LDA run on CdPSeTe2 (C2/m) finished: volume = 27.5 Å³ per atom
MACE-MPA-0 (machine-learned potential) run on Sr-Ag-Al compound Sr2Ag2Al (Immm) finished: shear modulus (Hill average) = 18.40 GPa, Young's modulus (Hill average) = 46.69 GPa, Poisson's ratio (Hill average) = 0.269, longitudinal speed of sound in a polycrystal = 3.412 km/s, transverse speed of sound in a polycrystal = 1.919 km/s, elastic Debye temperature = 209.9 K
r2SCAN run on Ni-Au-Sn compound Ni2AuSn2 (P3m1), at p = 3 GPa finished: volume = 16.5 Å³ per atom
r2SCAN run on Na5HBr3F (Cm) finished: volume = 21.5 Å³ per atom
PBEsol run on CsRbLi2S2 (P4mm) (remark: without LO-TO splitting) finished: top optical phonon = 389 cm⁻¹
HSE06 run on Zn4SnSe5 (I4/mmm), on the lattice of Cd4SnSe5 finished: density of states within about 0.2 eV of the Fermi level = 0.146 states/eV per atom
HSE06 run on YMn2Al2C (yttrium manganese aluminum carbide) (P4/mmm) (remark: doubtful: the cell isn't fully relaxed) finished: net moment = 0.89 μB per atom
HSE06 run on In2GaP3 (indium gallium phosphide) (I-4m2), -2.25% biaxial strain in (001), no Poisson relaxation finished: theoretical band gap = 1.88 eV
PBEsol run on Mn3CrAl2B4 (manganese chromium aluminum boride) (Cm) finished: bulk modulus = 243 GPa
GW (G₀W₀@r2SCAN) run on ordered PbS0.75Te0.25 (C2/m) finished: theoretical smallest direct gap = 0.969 eV
PBEsol run on ZrTiSi2O8 (C222) finished: theoretical smallest direct gap = 2.401 eV
PET-OMAD-S+D3(BJ) (machine-learned potential) run on MgY2HfO6 (magnesium yttrium hafnium oxide) (R-3) finished: bulk modulus = 109 GPa
r2SCAN run on Fr2Li3Br5 (C2/m) finished: volume = 32.6 Å³ per atom
HSE06 run on Ba-Cu-Sn compound BaCuSn (P4/nmm) finished: bulk modulus = 33 GPa
HSE06 run on cubic Laves phase TiCo2 finished: energy of formation = 0.28 eV per atom
rev-vdW-DF2 run on SbH (antimony monohydride) (Ama2) finished: lowest optical phonon at the zone centre (negative if imaginary) = 42.49 cm⁻¹